Formula & Symmetry & Case & Theory & Remark & Magnetic moment [μB/atom] \\
\hline
Mn6Co5Pt & Immm & (001) surface, 12.1 Å film & HSE06 & doubtful: the cells may be in different spin or electronic states, so their differences needn't come from the stated change & 2.63 \\
NdAlH6 & R-3m & (11-20) surface, 6.3 Å film & HSE06 & - & 0.38 \\
Pd3Ni & P63/mmc & (0001) surface, 8.8 Å film & PBEsol & - & 0.46 \\
CoIr & #62 & (001) slab, 10.3 Å thick & r²SCAN+rVV10 & - & 1.26 \\
TaCrAlC & P63mc & (10-10) surface, 12.9 Å film & mBEEF & - & 0.51 \\
AuGdSn & #186 & - & HISS & - & 2.34 \\
Mn$_2$NiPt$_6$ & #69 & (001) slab, 17.4 Å thick & r2SCAN & not the ground state & 1.12 \\
Co$_7$Nb$_2$ & #12 & (001) slab, 11.7 Å thick & HSE03 & doubtful: the cells may be in different spin or electronic states, so their differences needn't come from the stated change & 1.20 \\
C$_2$O$_6$RbSm & #15 & - & r2SCAN & - & 0.50 \\
CuO$_6$RhSr$_2$ & - & slab model of the (100) surface, thickness ~10 Å, C replacing the outermost O atoms & r2SCAN & doubtful & 0.20 \\
B$_3$FeMn & #63 & (001) slab, 10.3 Å thick & HSE06 & - & 1.02 \\
Co$_3$Cu$_3$Ta$_2$ & #8 & (010) slab, 3.6 Å thick & r2SCAN & - & 0.26 \\
Sc2Mn2SiGe & Pmn21 & - & HSE06 & not the ground state & 1.29 \\
AgCu$_2$Ni & #160 & (11$\bar{2}$0) slab, 6.6 Å thick & HISS & - & 0.25 \\
AgMnO$_2$ & #12 & - & r²SCAN+rVV10 & not the ground state & 1.00 \\
NaLiCuF6 & P312 & (11-20) surface, 5.0 Å film & LDA & - & 0.00 \\
CuMn$_4$Ti$_5$ & #123 & - & WC & doubtful & 0.20 \\
Co$_5$FeZr$_6$ & #65 & (010) slab, 13.3 Å thick & PBEsol & - & 0.15 \\
Fe$_5$Hf & #216 & - & rVV10 & - & 1.73 \\
Au$_3$Ni$_4$ & #139 & - & r2SCAN & - & 0.39 \\
F$_4$NiSr & #36 & (010) slab, 14.3 Å thick & PBEsol & not the ground state & 0.33 \\
Fe6PdNi5 & Cmmm & - & r2SCAN & - & 1.76 \\
V2S3 & R-3c & (11-20) surface, 11.2 Å film & PBEsol & doubtful & 0.05 \\
FeGeRuTi & #216 & (110) slab, 6.2 Å thick & PBEsol & - & 0.20 \\
FeO$_3$Sc & #62 & - & r2SCAN & - & 1.00 \\
Cu$_4$NiPt$_5$ & #123 & (110) slab, 7.7 Å thick & PBEsol & - & 0.12 \\
CoSb$_2$Y & #129 & (101) slab, 7.8 Å thick & HSE06 & - & 0.42 \\
Al$_3$Mn$_4$Ta & #123 & (110) slab, 4.2 Å thick & HSE06 & - & 1.67 \\
RuCo2Cu & I-4m2 & (100) surface, 3.5 Å film & r2SCAN & - & 1.49 \\
GdPdSb & P63mc & (10-10) surface, 7.9 Å film & HSE06 & - & 2.33 \\
AsNiSc$_2$ & - & slab model of the (010) surface, ≈9-Å-thick layer with the outermost Ni substituted by Pd, indices in the ordered crystal's lattice basis & r2SCAN & - & 0.06 \\
Ni$_3$Pd & #166 & (10$\bar{1}$0) slab, 5.2 Å thick & PBEsol & - & 0.64 \\